- zinc-blende ZnS(110), with one H2S for each top Zn, a third of them split into SH and H, band of the torsion of SH bonded to Zn (mixed with the torsion of SH2 bonded to Zn; the lower in wavenumber of 2 such; one mode per cell), 1.2 nm² cell: r2SCAN+rVV10 harmonic wavenumber 427 cm-1, harmonic wavenumber with D in place of H 312 cm-1